Task: estimate the r2SCAN+rVV10 result for the etch step Cl2(g) → 2 Cl (each on 2 Mo) (Cl2 breaking its Cl-Cl bond) on clean β-Mo₂N(001) surface (cell area 1.44 nm²) (remark: not checked against measurements; r2SCAN+rVV10's magnetism here may be an artefact; the surface is metastable, as it has a lower form).
Answer: reaction energy (from the separated reactants to the product) -6.00 eV

Q: What does r2SCAN+rVV10 give for the reaction O-Ta(NMe2)4* + O3 → O-Ta(NMe2)3(NMeCH2-OOOH)* (oxidant's insertion; following O-H* + Ta(NMe2)5 → O-Ta(NMe2)4* + HNMe2; the grafted Ta is bonded to one O of the surface) on α-cristobalite SiO₂(101) with 4.9 Q3 silanols (single Si-OH) per nm² (surface supercell of 1.63 nm²) (remark: not checked against measurements)?
A: The reaction energy (from the separated reactants to the product) is -2.44 eV.

Task: estimate the optB88-vdW//rev-vdW-DF2 result for the elementary step SiH₂Cl₂* → SiHCl₂* + H* on the Si termination of TaSi₂(101̄2) at 7.9 nm⁻² Br precoverage (A = 1.53 nm²) (remark: not checked against measurements; the surface itself rearranges; an adsorbed state may be short-lived; it may split as it lands; the layer rearranges into a higher form than its reference, and a lower one may exist; the layer has a lower arrangement that the search missed; may include a further rebuilding of the surface).
Answer: reaction energy (each species adsorbed separately) 0.58 eV

Q: What does r2SCAN+rVV10 give for the reaction O-H* + (O)2Zr(NEtMe)2* → (O)3Zr(NEtMe)* + HNEtMe (later ligand exchange; following O-H* + Zr(NEtMe)4 → O-Zr(NEtMe)3* + HNEtMe and then O-H* + O-Zr(NEtMe)3* → (O)2Zr(NEtMe)2* + HNEtMe; the grafted Zr is bonded to two O and one OH of the surface) on hydroxylated α-phase Al₂O₃(0001) at 15.3 bridging OH per nm² (simulation cell of area 1.37 nm²) (remark: not checked against measurements)?
A: The reaction energy (to the separated products) is 0.21 eV, the reaction energy (to the separated products, at the best site found) is 0.14 eV, the reaction energy (to the adsorbed products, before desorption) is -0.66 eV and the desorption energy of the gaseous product is 0.86 eV.

Q: What does rev-vdW-DF2 on r2SCAN+rVV10 geometries give for the reaction In-O + HCl → In-Cl + H-O of one molecule with one In-O bond in a-In₂O₃ (min. found across such bonds) (remark: the same calculation in r2SCAN+rVV10 missed its lab check on reaction energies; a learned potential made the glass; the search is unsure in glasses with a metal; the attacked bond doesn't fully break)?
A: The reaction energy (from the free gas and the empty glass, negative if favourable) is -0.19 eV.

Task: estimate the rev-vdW-DF2 result for CH₂CCHC* dissociating to CHCCHC* + H* on Al/Cu-terminated θ-CuAl₂(101) (remark: not checked against measurements).
Answer: reaction energy (each species adsorbed separately) 0.65 eV

Task: estimate the HSE06-D3(BJ)//r2SCAN+rVV10 result for the reaction H* + H* → H2(g) (recombinative desorption) at two bonded surface atoms (Ga-H and P-H) on otherwise pristine GaP(110) surface (simulation cell of area 1.25 nm²) (remark: not checked against measurements; a state may be no true minimum).
Answer: reaction energy (to the adsorbed products, before desorption) 0.42 eV and desorption energy of the gaseous product 0.12 eV

Q: What does optB88-vdW//rev-vdW-DF2 give for the formation of ScI* and I* from adsorbed ScI₂ on (010)-oriented ScSi with Sc/Si surface termination (Miller indices for c < a < b) (remark: this method puts whole depositions too far uphill)?
A: The reaction energy (each species adsorbed separately) is 0.62 eV.

Q: What does RPBE//rev-vdW-DF2 give for the reaction HfF* → Hf* + F* on Hf/N-terminated HfN(100) (remark: this method puts whole depositions too far uphill)?
A: The reaction energy (each species adsorbed separately) is 0.71 eV.

Q: What does RPBE//r2SCAN+rVV10 give for the reaction C2H5* → H* + C2H4(g) (β-hydride elimination; the group's β H atom goes to a surface As atom that is bonded to its site) at two atoms of one trimer (As-C2H5 and bare As) on otherwise clean GaAs(111)B-2×2 (surface supercell of 1.66 nm²) (remark: not checked against measurements; other bonds change too; the surface rearranged as it relaxed)?
A: The reaction energy (to the separated products) is 0.78 eV, the reaction energy (to the adsorbed products, before desorption) is 0.90 eV and the desorption energy of the gaseous product is -0.13 eV.

Task: estimate the HSE06-D3(BJ)//r2SCAN+rVV10 with a CCSD(T) cluster correction result for the etch step F(g) → F (on its neighbour Si), with the surface's Si-Si parted (the first reaction of F• near the C-Si back bond of (*Si)CF3; once the site has reacted with 2 F2; C in place of the reacting Si atom) on Si(100)-(2×1), with one F on each dimer atom (1.18 nm² cell) (remark: not checked against measurements).
Answer: reaction energy (from the separated reactants to the product) -3.31 eV

Task: estimate the rev-vdW-DF2 on r2SCAN+rVV10 geometries result for the reaction Si-CH3 + CH3OH → Si-OCH3 + CH4 of one molecule with one Si-CH3 bond in OSG (SiCOH) with one methyl group per Si atom (modeled as Si₂₂C₂₂O₃₃H₆₆) (scission of a representative 1.86 Å bond, with 2 O and 2 C around the attacked silicon and 3 H and 1 Si around the leaving carbon, whose other bonds lie 110°, 111° and 112° from it) (remark: the same calculation in r2SCAN+rVV10 missed its lab check on reaction energies; the glass is a bond-switching model).
Answer: reaction energy (from the free gas and the empty glass, with the by-product removed to the gas, negative if favourable) -1.23 eV

Task: estimate the HSE06-D3(BJ)//r2SCAN+rVV10 result for the reaction Br* + H* → HBr(g) (recombinative desorption) at two top atoms that face each other across a trough (Si-Br and Ge-H) on (110)-oriented Si with an otherwise H-saturated surface (simulation cell of area 1.25 nm²) (remark: not checked against measurements).
Answer: reaction energy (to the separated products) 2.98 eV

Q: What does r2SCAN+rVV10//rev-vdW-DF2 give for the reaction CH3CH* → CH3* + CH* on Al-terminated D023-ZrAl3(110) (remark: not checked against measurements)?
A: The reaction energy (each species adsorbed separately) is 0.10 eV.

Task: estimate the rev-vdW-DF2 result for the transfer of CH₃N(CH₃)CH₂C(CH₃)O from adsorbed Ni(CH₃N(CH₃)CH₂C(CH₃)O) onto the Al-terminated NiAl(100) surface leaving Ni as an adatom (remark: this method puts whole depositions too far uphill).
Answer: reaction energy (each species adsorbed separately) -0.38 eV

Task: estimate the optB88-vdW//rev-vdW-DF2 result for the reaction Ni(tmeda)Cl2* → Ni(CH3N(CH3)CH2CHN(CH3)CH3)Cl2* + H* on Ni(111) (tmeda: tetramethylethylenediamine) (remark: this method puts whole depositions too far uphill).
Answer: reaction energy (each species adsorbed separately) -0.66 eV

Task: estimate the rev-vdW-DF2 result for the elementary step CH₃CH₂I* → C₂H₅* + I* on CO-covered Mo(110) with 10.7 preadsorbed CO per nm² (A = 1.12 nm²) (remark: not checked against measurements).
Answer: reaction energy (each species adsorbed separately) -0.96 eV

Task: estimate the rev-vdW-DF2 result for H loss from adsorbed HCOOH to give HCOO* and H* on Ru(0001) after preadsorption of 1.3 C5H5 per nm² (A = 1.59 nm²) (remark: not checked against measurements).
Answer: reaction energy (each species adsorbed separately) -1.23 eV

Q: What does PBE0-D3(BJ) on r2SCAN+rVV10 geometries give for the reaction Si-O + HF → Si-F + H-O of one molecule with one Si-O bond in a-CaMgSi₂O₆ (single site picked for low TS energy, d(Si–O) = 1.6 Å, attacked Si coordination 4 O, leaving O coordination 1 Si + 2 Ca, angles to the bond at that O = 94°, 134°) (remark: the same calculation in r2SCAN+rVV10 missed its lab check on reaction energies; a learned potential made the glass; other bonds change too; the search is unsure in glasses with a metal; the attacked bond doesn't fully break)?
A: The reaction energy (from the free gas and the empty glass, negative if favourable) is -0.39 eV.

Q: What does optB88-vdW//rev-vdW-DF2 give for the surface reaction Ti(CH₃CH(CH₃)OH)(NH₂)(ads) → Ti(NH₂)(ads) + CH₃CH(CH₃)OH(ads) on TiN(100) with mixed N/Ti termination (remark: this method puts whole depositions too far uphill)?
A: The reaction energy (each species adsorbed separately) is 0.29 eV.

Q: What does r2SCAN+rVV10 give for the reaction Pt(MeCp)Me3 → Pt(MeCp)Me2* + Me* (dissociative adsorption) on bare Al(111) (1.10 nm² cell) (remark: not checked against measurements; other bonds change too)?
A: The reaction energy (from the separated reactants to the product) is -2.81 eV.

Task: estimate the ωB97M-V//r2SCAN+rVV10 result for the reaction SiH3* → SiH2* + H* (decomposition of an adsorbed fragment; the group's H moves to a surface C atom that is bonded to its site) at the two atoms of one dimer (C-SiH3 and bare C) on otherwise H-covered diamond(001)-2×1 (1.01 nm² cell) (remark: not checked against measurements).
Answer: reaction energy -0.57 eV

Q: What does rev-vdW-DF2 give for the decomposition of adsorbed HCN to adsorbed CN and adsorbed H on silicon-terminated HfSi(210) (indexed with b < c < a) (remark: not checked against measurements)?
A: The reaction energy (each species adsorbed separately) is 0.14 eV.

Q: What does RPBE//r2SCAN+rVV10 give for the reaction H2(g) → H* + H* (dissociative adsorption) at the two atoms of one dimer (bare As and bare As) on bare AlAs(001)-c(4×4) (β structure) (dimer located midway along its block, lateral cell area 1.28 nm²) (remark: not checked against measurements; other bonds change too)?
A: The reaction energy (from the separated reactants to the product) is 1.41 eV.